{"compound": "monoclinic BaIrO3", "space_group": "C2/m", "method": "r²SCAN", "bandwidth of hyperbolic dispersion [eV]": 0.40, "chroma in the L*a*b* color space": 10, "color coordinate L*": 46, "a* (redness/greenness)": 8, "color coordinate b*": -5, "smallest principal plasma frequency ħω_p [eV]": 0.34}
{"compound": "NiCs5O4", "space_group": "Pbca", "method": "r2SCAN+U", "calculated smallest valence-to-conduction band separation at the same k-point [eV]": 1.53}
{"compound": "TiV3Mn6Fe8Si6", "space_group": "P-3m1", "method": "r²SCAN", "heat of formation [eV per atom]": -0.36}
{"compound": "LaP3N6", "space_group": "Pbca", "method": "r²SCAN", "volume per atom [Å3/atom]": 13.3}
{"compound": "Fe4SrRbP4", "space_group": "P4/mmm", "method": "r²SCAN", "maximum local magnetic moment [μB]": 2.46, "saturation magnetic polarisation J_s [T]": 0.00, "Fermi-level spin polarization magnitude [%]": 0.00, "energy by which FM order is favored over the best competing order [meV per magnetic atom]": -156}
{"compound": "BeHg3S4", "space_group": "I-42m", "method": "r²SCAN", "heat of formation [eV per atom]": -0.44}
{"compound": "Cu2Y2Ge3", "space_group": "Cmcm", "method": "r²SCAN", "density ρ [g/cm^3]": 6.83, "E_compound − E_competing phases [meV/atom]": 12, "cohesive energy of the solid [eV per atom]": 4.63, "N(E_F) [per eV per atom]": 0.22}
{"compound": "Ni5O8", "space_group": "Imm2", "method": "r2SCAN+U", "density ρ [g/cm^3]": 5.34, "E_compound − E_competing phases [meV/atom]": 114}
{"compound": "ScZn2KO4", "space_group": "R-3m", "method": "HSE06", "calculated smallest valence-to-conduction band separation at the same k-point [eV]": 3.97}
{"compound": "Al6MgCa3O13", "space_group": "R3m", "method": "r2SCAN, Reuss's bound at 300 K", "bulk modulus (Reuss bound) at 300 K calculated with r²SCAN [GPa]": 99.9}
{"compound": "AlW2B2", "space_group": "P4/mbm", "method": "r2SCAN+rVV10", "heat of formation [eV per atom]": -0.35}
{"compound": "KSiH3", "space_group": "Pnma", "method": "HSEsol", "calculated energy gap [eV]": 2.71}
{"compound": "γ-BiB3O6", "method": "r²SCAN", "heat of formation [eV per atom]": -2.19}
{"compound": "cristobalite-type BAsO4", "space_group": "I-4", "system": "temperature: 300", "method": "HSE06", "HSE06 lattice thermal conductivity κ_lat in the c direction at 300 K from the phonon Boltzmann equation [W/m·K]": 35.05}
{"compound": "WTiZnO6", "space_group": "P3", "method": "HSE06", "low-frequency dielectric constant": 30.3}
{"compound": "MgB7", "space_group": "Imma", "method": "r2SCAN+rVV10", "net magnetization [μ_B/atom]": 0.00}